HSE12s gives orthorhombic NbV₅ intermetallic [Cmmm] (remark: doubtful: it relaxed to a cell whose proportions differ from the given one's by over 8%) a density of states within about 0.2 eV of the Fermi level of 1.128 states/eV per atom.
SOGGA predicts that monoclinic CsCN (cesium cyanide) [Cc] (under 0.5 GPa) has a volume of 29 Å³ per atom.